crystal; symmetry; system; method; result
stannite Cu2HgSiTe4; I-42m; Mo substituting for Si, 1 in 5; HSE; energy of substitution 1.29 eV
orthorhombic MoWSe3Te; #25; neutral antisite tungsten on the molybdenum sublattice (site 1 of 2), 24-atom cell; HSE; "theoretical widest gap in the density of states around E_F 1.055 eV; theoretical E_gap (HOMO-LUMO) 1.055 eV"